First-principles data

* BiInSb$_2$Te$_6$ (#8): DFT-LDA (remark: doubtful: it includes the strain energy of another functional's geometry) E$_{form}$ -0.18 eV per atom
* AsSbSTe2 (C2/m): PBE+D3(BJ) E$_{form}$ -0.10 eV per atom
* Mg$_2$ZnCuO$_4$ (#6): GGA-PBEsol E$_{form}$ -1.74 eV per atom
* IrSi$_2$ (#225): GGA-PBEsol E$_{form}$ -0.56 eV per atom
* TiO2 (P3221): r²SCAN (remark: doubtful: it includes the strain energy of another functional's geometry) E$_{form}$ -3.19 eV per atom; vs observed: TiO2 (rutile, P42/mnm): formation enthalpy = -218 kcal/mol
* 1T-HfSe2 (P-3m1), sheet, 1 layer: DFT-LDA E$_{form}$ -1.27 eV per atom
* CoNi$_6$ (#12): PET-OMat-S (machine-learned potential) E$_{form}$ 0.00 eV per atom
* In$_4$AlGa$_3$S$_2$Se$_6$ (#156): revPBE+D3(BJ) (remark: doubtful: it includes the strain energy of another functional's geometry) E$_{form}$ -0.52 eV per atom